## clean Ru(0001) surface, surface Ru atom (bonded to 9 Ru, and to Cl of the adsorbate; level with the adsorbate-free surface's top heavy atom; one of 2 alike) beside intact adsorbed HfCl4, surface coverage 0.99 nm⁻²
RPBE ΔSCF on r²SCAN+rVV10 geometries results
remark: its lab check passed, but had no case like this
core-level Ru 3d5/2 binding energy (from the Fermi level, calibrated to one measured line): 279.79 eV
core-level Ru 3d5/2 binding-energy shift (relative to the substrate's own line): -0.21 eV